First-principles data

Crystal & Case & Theory & Remark & Result \\
\hline
HNMe2 adsorbed on hydroxylated monoclinic HfO2(-111), with 2.3 terminal OH, 2.3 bridging OH and 2.3 H2O per nm² & coverage 0.76 per nm², intact & ωB97M-V//r2SCAN+rVV10 & not checked against measurements & ΔE$_{ads}$ (negative means binding) -1.31 eV \\
SiH2(NHtBu)2 adsorbed on bare Si(100), with buckled dimers (p(2×2)) & coverage 0.42 per nm², intact & ωB97M-V//r2SCAN+rVV10 & the same calculation in r2SCAN+rVV10 missed its lab check; at best metastable, as a reacted form is lower in r2SCAN+rVV10 & ΔE$_{ads}$ (negative means binding) -2.09 eV \\
imidazole adsorbed on amorphous SiO2 with 2.1 OSiMe3 and 2.1 OH per nm² & coverage 0.69 per nm², intact & rev-vdW-DF2//r2SCAN+rVV10 & not checked against measurements; distant slab atoms move, so it may depend on the cell's size; one small patch, and a learned potential made the glass; the surface is metastable, as it has a lower form & ΔE$_{ads}$ (negative means binding) -0.77 eV \\
GeCl$_4$/fluorinated α-Al$_2$O$_3$(0001) (15.3 bridging F nm⁻²) & 0.73 intact molecules per nm² & rev-vdW-DF2//r2SCAN+rVV10 & not checked against measurements & ΔE$_{ads}$ (negative means binding) -0.29 eV \\
MoCl5 adsorbed on Mo(110) precovered with 8.0 Cl per nm² & 1.12 nm² cell & rev-vdW-DF2 & this method missed its lab check on clean surfaces; the layer rearranges into a higher form than its reference, and a lower one may exist; an adsorbed state may be short-lived & binding energy to the surface (negative if bound) -1.10 eV \\